PBEsol on r2SCAN+rVV10 geometries run on a free-standing (-111) film of 6 cation layers cut from monoclinic (P21/c) ZrO2, with 2 H2O taken up on each face, doped with 1 Sr for Zr and 1 O vacancy per 44 Å² cell, dopants in the second cation layer (remark: the same calculation in r2SCAN+rVV10 missed its lab check) finished: E_seg relative to the middle of the film (negative means favorable) = -0.249 eV per Sr